[derived from HSE06, and from the study of doping limits (r2SCAN+rVV10, against HSE06's band edges)] copper mercury aluminum sulfide CuHg2AlS4 (space group I-4): energy difference between the n-type and p-type doping limits = 0.88 eV
[derived from HSE06, and from the study of doping limits (r2SCAN, against HSE06's band edges)] Sr2AlSbO6 (space group Fm-3m): energy difference between the n-type and p-type doping limits = 2.42 eV
[derived from HSE06, and from the study of doping limits (r2SCAN+rVV10, against HSE06's band edges)] CuAu-ordered InAlAs2: energy difference between the n-type and p-type doping limits = 2.31 eV
[derived from HSE06, and from the study of doping limits (r2SCAN, against HSE06's band edges)] low-pressure magnesium boron nitride: energy difference between the n-type and p-type doping limits = 2.83 eV
[derived from HSE06, and from the study of doping limits (r2SCAN+rVV10, against HSE06's band edges)] magnesium zinc telluride MgZn2Te3 (space group Cc): energy difference between the n-type and p-type doping limits = 2.31 eV
[derived from HSE06, and from the study of doping limits (r2SCAN, against HSE06's band edges)] BaGe3O4 (space group P-62c): energy difference between the n-type and p-type doping limits = 1.18 eV
[derived from HSE06, and from the study of doping limits (r2SCAN, against HSE06's band edges)] CdInPSe (space group Pmn21): energy difference between the n-type and p-type doping limits = 1.42 eV
[derived from HSE06, and from the study of doping limits (r2SCAN, against HSE06's band edges)] spinel cadmium indate (space group Fd-3m): energy difference between the n-type and p-type doping limits = 2.08 eV
[derived from HSE06, and from the study of doping limits (r2SCAN+rVV10, against HSE06's band edges)] In2AlN3 (space group Cmc21): energy difference between the n-type and p-type doping limits = 3.66 eV
[derived from HSE06, and from the study of doping limits (r2SCAN+rVV10, against HSE06's band edges)] indium antimonide-I: energy difference between the n-type and p-type doping limits = 1.89 eV
[derived from HSE06, and from the study of doping limits (r2SCAN, against HSE06's band edges)] barium silver fluoride BaAg6F12 (space group R-3m): energy difference between the n-type and p-type doping limits = 0.90 eV
[derived from HSE06, and from the study of doping limits (r2SCAN+rVV10, against HSE06's band edges)] chalcopyrite lithium indium telluride: energy difference between the n-type and p-type doping limits = 1.43 eV
[derived from HSE06, and from the study of doping limits (r2SCAN, against HSE06's band edges)] magnesium zinc oxide MgZn3O4 (space group Cm): energy difference between the n-type and p-type doping limits = 4.34 eV
[derived from HSE06, and from the study of doping limits (r2SCAN+rVV10, against HSE06's band edges)] CdAlSbTe (space group R3m): energy difference between the n-type and p-type doping limits = 1.09 eV
[derived from HSE06, and from the study of doping limits (r2SCAN, against HSE06's band edges)] potassium lithium telluride KLiTe (space group P4/nmm): energy difference between the n-type and p-type doping limits = 3.71 eV
[derived from HSE06, and from the study of doping limits (r2SCAN, against HSE06's band edges)] cristobalite-type boron arsenate (space group I-4): energy difference between the n-type and p-type doping limits = 3.82 eV
[derived from HSE06, and from the study of doping limits (r2SCAN+rVV10, against HSE06's band edges)] Rb3K3Zn4Sn3Se13 (space group R3m): energy difference between the n-type and p-type doping limits = 1.50 eV
[derived from HSE06, and from the study of doping limits (r2SCAN+rVV10, against HSE06's band edges)] magnesium germanium arsenide (space group I-42d): energy difference between the n-type and p-type doping limits = 1.27 eV
[derived from HSE06, and from the study of doping limits (r2SCAN, against HSE06's band edges)] Mg2SnGeP4 (space group I-4): energy difference between the n-type and p-type doping limits = 1.21 eV
[derived from HSE06, and from the study of doping limits (r2SCAN, against HSE06's band edges)] chalcopyrite-type zinc silicon phosphide: energy difference between the n-type and p-type doping limits = 2.13 eV
[derived from HSE06, and from the study of doping limits (r2SCAN, against HSE06's band edges)] gold scandium oxide AuScO2 (space group P63/mmc): energy difference between the n-type and p-type doping limits = 2.46 eV
[derived from HSE06, and from the study of doping limits (r2SCAN, against HSE06's band edges)] titanium tin oxide TiSnO4 (space group Pmn21): energy difference between the n-type and p-type doping limits = 2.42 eV
[derived from HSE06, and from the study of doping limits (r2SCAN, against HSE06's band edges)] tellurium trioxide (space group R-3c): energy difference between the n-type and p-type doping limits = 4.05 eV
[derived from HSE06, and from the study of doping limits (r2SCAN, against HSE06's band edges)] Al4SiC4 (space group Pnma): energy difference between the n-type and p-type doping limits = 0.44 eV
[derived from HSE06, and from the study of doping limits (r2SCAN, against HSE06's band edges)] orthorhombic BaZn2As2: energy difference between the n-type and p-type doping limits = 1.66 eV
[derived from HSE06, and from the study of doping limits (r2SCAN+rVV10, against HSE06's band edges)] potassium copper phosphide K2CuP (space group Cmcm): energy difference between the n-type and p-type doping limits = 2.53 eV
[derived from HSE06, and from the study of doping limits (r2SCAN, against HSE06's band edges)] CuPt-ordered InGaP2: energy difference between the n-type and p-type doping limits = 2.49 eV
[derived from HSE06, and from the study of doping limits (r2SCAN, against HSE06's band edges)] GeSeS (space group I212121): energy difference between the n-type and p-type doping limits = 2.49 eV
[derived from HSE06, and from the study of doping limits (r2SCAN+rVV10, against HSE06's band edges)] cadmium zinc selenide Cd4ZnSe5 (space group I-4m2): energy difference between the n-type and p-type doping limits = 2.56 eV
[derived from HSE06, and from the study of doping limits (r2SCAN, against HSE06's band edges)] CdZnGe2As4 (space group I-4): energy difference between the n-type and p-type doping limits = 1.06 eV
[derived from HSE06, and from the study of doping limits (r2SCAN+rVV10, against HSE06's band edges)] CdAsP (space group I212121): energy difference between the n-type and p-type doping limits = 1.51 eV
[derived from HSE06, and from the study of doping limits (r2SCAN+rVV10, against HSE06's band edges)] Cd2Ge2As3P (space group C2): energy difference between the n-type and p-type doping limits = 1.43 eV